Computed values

trigonal GaAl3As2Sb2 (P3m1) | PBEsol+D3(BJ) | lowest optical phonon at the zone centre (negative if imaginary) 39.91 cm⁻¹
L10 VPt, ε = +2% along [001], all other strain components zero | HSE06 | lowest optical phonon at the zone centre (negative if imaginary) 163.0 cm⁻¹
triclinic MgCdZnS3 (P1) | PBEsol | transverse speed of sound in a polycrystal 2.421 km/s | elastic Debye temperature 289.1 K
CaCdAl8O14 (C2) | r2SCAN | volume 12.3 Å³ per atom
GaNbO4 (Cmcm) | PBEsol | formation energy -2.26 eV per atom
hexagonal YNi3Cu2 (P6/mmm) | HSE06 (remark: without LO-TO splitting) | highest zone-center phonon frequency 301 cm⁻¹
hexagonal ScNi2Al (P63/mmc) | HSEsol | density of states within about 0.2 eV of the Fermi level 0.559 states/eV per atom
monoclinic Si7C (Pm), in the Ge7C lattice | SCAN | density of states within about 0.2 eV of the Fermi level 0.041 states/eV per atom
trigonal GeBiSe3 (P-31m) | r2SCAN+D3(BJ) | mean electron effective mass 0.15 electron masses
tetragonal NaLiGa2Se4 (I-4) | PET-OMAD-S+D3(BJ) (machine-learned potential) | formation energy -0.80 eV per atom
PbGe3Si6 (Imm2) | r2SCAN (remark: doubtful: the gap is so narrow that the bands may be crossed or inverted) | computed band gap 0.03 eV
rhombohedral InAl2CNO (R-3m) | MACE-MPA-0 (machine-learned potential) | lowest optical phonon at the zone centre (negative if imaginary) 66.22 cm⁻¹
scheelite-type ZrGeO4, (001)-plane biaxial strain: +4.5%, cell clamped out of plane | r2SCAN | energy relative to the unstrained cell 71.38 meV/atom | mean in-plane stress, positive in tension 21.89 GPa
tetragonal CoMn2Ni (P4/mmm), in the CoPt2Ni lattice | HISS | computed band gap 0.00 eV
trigonal Sc3InAl2N6 (P3m1) | r2SCAN | formation energy -1.46 eV per atom
orthorhombic NbMo3CN (Imm2) | PBEsol | resistivity at 300 K 30.9 μΩ cm